## InOW in P-3, #147
DFT (r2SCAN) results
ΔEf: -0.9 eV atom⁻¹

## MnRu3Si6 in P-4c2, #116
DFT (r2SCAN) results
ΔEf: -0.4 eV atom⁻¹

## AsCa2Pd in Amm2, #38
DFT (r2SCAN) results
ΔEf: -1.0 eV atom⁻¹

## Mn4NbZr in F-43m, #216
DFT-PBEsol results
ΔEf: -0.1 eV atom⁻¹

## S2Se2ThZr in P2/m, #10
r2SCAN+rVV10 results
ΔEf: -1.8 eV atom⁻¹

## BaCuGaP2 in Pnma, #62
DFT (r2SCAN) results
ΔEf: -0.7 eV atom⁻¹

## N6Sc2Ti3 in C2/m, #12
DFT (r2SCAN) results
ΔEf: -1.8 eV atom⁻¹

## Y2CoNi9 in Cmmm
DFT (r2SCAN) results
ΔEf: -0.3 eV atom⁻¹

## rock-salt AsTh
r2SCAN+rVV10 results
ΔEf: -1.6 eV atom⁻¹

## Bi2NbO5 in P2, #3
r2SCAN+rVV10 results
ΔEf: -2.0 eV atom⁻¹

## CuMn3Po4 in Pccm, #49
DFT (r2SCAN) results
ΔEf: -0.2 eV atom⁻¹

## TaSi in P-6m2
DFT (r2SCAN) results
ΔEf: -0.3 eV atom⁻¹